Calculated properties

4H-carborundum, N–H defect pair (N$_{\mathrm{C}}$–H$_{\mathrm{i}}$), in its lowest form at each charge / DFT-HSE06 (remark: the pair may not be bound; not checked against measurements) / (+2/0) charge transition level above the VBM at -1.5% hydrostatic volume change: 1.178 eV / (+2/0) charge transition level above the VBM at +1.5% hydrostatic volume change: 1.180 eV / CTL (+2/0) referenced to the valence band edge, -2% in-plane biaxial strain on (001): 1.081 eV / ε(+2/0) − E$_{VBM}$ for the lowest-energy orientation under [100] uniaxial stress at -1% strain: 1.108 eV / ε(+2/0) − E$_{VBM}$ for the lowest-energy orientation under [100] uniaxial stress at +1% strain: 1.161 eV